At the r2SCAN level, Zn5In2S8 in I-4m2 shows a lattice thermal conductivity in its best direction at 300 K by the Boltzmann equation in r2SCAN of 10.41 W/(m K).
At the r2SCAN level, wurtzite-derived Mg2PN3 shows a lattice thermal conductivity in its best direction at 300 K by the Boltzmann equation in r2SCAN of 31.63 W/(m K).
At the r2SCAN+rVV10 level, copper magnesium tin selenide in I-4 shows a lattice thermal conductivity in its best direction at 300 K by the Boltzmann equation in r2SCAN of 4.72 W/(m K).
At the r2SCAN level, Ba4Ta2O9 in P321 (temperature: 300) shows a lattice thermal conductivity in its best direction at 300 K by the Boltzmann equation in r2SCAN of 1.54 W/(m K), a mean lattice thermal conductivity with one isotope of each element at 300 K by the Boltzmann equation in r2SCAN of 1.49 W/(m K), a share of the heat-carrying phonons' scattering that is by four-phonon collisions at 300 K by the Boltzmann equation in r2SCAN of 8.4 %, a free path beyond which half of the heat is carried at 300 K by the Boltzmann equation in r2SCAN of 31.6 nm, a lattice thermal conductivity along a at 300 K by the Boltzmann equation in r2SCAN of 1.45 W/(m K) and a lattice thermal conductivity along b at 300 K by the Boltzmann equation in r2SCAN of 1.45 W/(m K).
At the r2SCAN level, spinel ZnSc2S4 shows a lattice thermal conductivity in its best direction at 300 K by the Boltzmann equation in r2SCAN of 8.98 W/(m K).
According to r2SCAN+rVV10, Ba2YGaTe5 in Cmc21 has a lattice thermal conductivity in its best direction at 300 K by the Boltzmann equation in r2SCAN of 2.59 W/(m K) and a share of the lattice thermal conductivity in r2SCAN with dispersion forces at 300 K that is left in grains of 50 nm of 66.5 %.
According to r2SCAN, sodium orthotellurate in R-3 has a lattice thermal conductivity in its best direction at 300 K by the Boltzmann equation in r2SCAN of 4.57 W/(m K).
According to r2SCAN+rVV10, ordered MgTe0.75S0.25 in P-43m has a lattice thermal conductivity in its best direction at 300 K by the Boltzmann equation in r2SCAN of 9.62 W/(m K).
According to r2SCAN, Zn3TeS2 in Cc has a lattice thermal conductivity in its best direction at 300 K by the Boltzmann equation in r2SCAN of 15.03 W/(m K).
According to r2SCAN+rVV10, Ga4GeSb2Te in I-4 (temperature: 300) has a lattice thermal conductivity in its best direction at 300 K by the Boltzmann equation in r2SCAN of 14.03 W/(m K), a mean lattice thermal conductivity with one isotope of each element at 300 K by the Boltzmann equation in r2SCAN of 13.63 W/(m K), a share of the heat-carrying phonons' scattering that is by four-phonon collisions at 300 K by the Boltzmann equation in r2SCAN of 10.6 %, a free path beyond which half of the heat is carried at 300 K by the Boltzmann equation in r2SCAN of 125.2 nm, a lattice thermal conductivity along a at 300 K by the Boltzmann equation in r2SCAN of 14.03 W/(m K) and a lattice thermal conductivity along b at 300 K by the Boltzmann equation in r2SCAN of 14.03 W/(m K).
According to r2SCAN+rVV10, Cu2SiTe3 in Cc has a lattice thermal conductivity in its best direction at 300 K by the Boltzmann equation in r2SCAN of 7.17 W/(m K).
At the r2SCAN level, wadeite-type Rb2ZrSi3O9 (temperature: 300) shows a lattice thermal conductivity in its best direction at 300 K by the Boltzmann equation in r2SCAN of 1.98 W/(m K), a mean lattice thermal conductivity with one isotope of each element at 300 K by the Boltzmann equation in r2SCAN of 1.74 W/(m K), a share of the heat-carrying phonons' scattering that is by four-phonon collisions at 300 K by the Boltzmann equation in r2SCAN of 18.9 %, a free path beyond which half of the heat is carried at 300 K by the Boltzmann equation in r2SCAN of 12.9 nm, a lattice thermal conductivity along a at 300 K by the Boltzmann equation in r2SCAN of 1.60 W/(m K) and a lattice thermal conductivity along b at 300 K by the Boltzmann equation in r2SCAN of 1.60 W/(m K).
At the r2SCAN+rVV10 level, SnSi2S6 in C2/c shows a lattice thermal conductivity in its best direction at 300 K by the Boltzmann equation in r2SCAN of 3.13 W/(m K).
At the r2SCAN+rVV10 level, Mg2HgZn2Se5 in I-4m2 shows a lattice thermal conductivity in its best direction at 300 K by the Boltzmann equation in r2SCAN of 3.14 W/(m K).
At the r2SCAN level, Ag2CdSiTe4 in I-4 (temperature: 300) shows a lattice thermal conductivity in its best direction at 300 K by the Boltzmann equation in r2SCAN of 1.02 W/(m K), a mean lattice thermal conductivity with one isotope of each element at 300 K by the Boltzmann equation in r2SCAN of 1.03 W/(m K), a share of the heat-carrying phonons' scattering that is by four-phonon collisions at 300 K by the Boltzmann equation in r2SCAN of 27.5 %, a free path beyond which half of the heat is carried at 300 K by the Boltzmann equation in r2SCAN of 56.4 nm, a lattice thermal conductivity along a at 300 K by the Boltzmann equation in r2SCAN of 1.02 W/(m K) and a lattice thermal conductivity along b at 300 K by the Boltzmann equation in r2SCAN of 1.02 W/(m K).
According to r2SCAN, CuCd2GaTe4 in I-42m has a lattice thermal conductivity in its best direction at 300 K by the Boltzmann equation in r2SCAN of 4.48 W/(m K).
According to r2SCAN, Ga2GeO5 in P-1 (temperature: 300) has a lattice thermal conductivity in its best direction at 300 K by the Boltzmann equation in r2SCAN of 11.47 W/(m K), a mean lattice thermal conductivity with one isotope of each element at 300 K by the Boltzmann equation in r2SCAN of 9.76 W/(m K), a share of the heat-carrying phonons' scattering that is by four-phonon collisions at 300 K by the Boltzmann equation in r2SCAN of 4.0 %, a free path beyond which half of the heat is carried at 300 K by the Boltzmann equation in r2SCAN of 94.2 nm, a lattice thermal conductivity along a at 300 K by the Boltzmann equation in r2SCAN of 10.36 W/(m K) and a lattice thermal conductivity along b at 300 K by the Boltzmann equation in r2SCAN of 8.55 W/(m K).
At the r2SCAN level, spinel cadmium ferrite (temperature: 300) (remark: without scattering by spins) shows a lattice thermal conductivity in its best direction at 300 K by the Boltzmann equation in r2SCAN of 7.25 W/(m K), a mean lattice thermal conductivity with one isotope of each element at 300 K by the Boltzmann equation in r2SCAN of 7.30 W/(m K), a lattice thermal conductivity along a at 300 K by the Boltzmann equation in r2SCAN of 7.25 W/(m K), a lattice thermal conductivity along b at 300 K by the Boltzmann equation in r2SCAN of 7.25 W/(m K) and a lattice thermal conductivity along c at 300 K by the Boltzmann equation in r2SCAN of 7.25 W/(m K).
According to r2SCAN, Zn6VO4(PO4)3 in P1 has a lattice thermal conductivity in its best direction at 300 K by the Boltzmann equation in r2SCAN of 2.61 W/(m K).
According to r2SCAN, orthorhombic La2TiO5 has a lattice thermal conductivity in its best direction at 300 K by the Boltzmann equation in r2SCAN of 4.35 W/(m K).
At the r2SCAN level, Cu2CdSiTe2S2 in C2 shows a lattice thermal conductivity in its best direction at 300 K by the Boltzmann equation in r2SCAN of 3.91 W/(m K).
At the r2SCAN level, silver(III) oxide in Fdd2 shows a lattice thermal conductivity in its best direction at 300 K by the Boltzmann equation in r2SCAN of 33.46 W/(m K).
At the r2SCAN level, dysprosium tantalate in P-1 shows a lattice thermal conductivity in its best direction at 300 K by the Boltzmann equation in r2SCAN of 4.29 W/(m K).
At the r2SCAN level, In2Ge2O7 in Fd-3m shows a lattice thermal conductivity in its best direction at 300 K by the Boltzmann equation in r2SCAN of 2.62 W/(m K).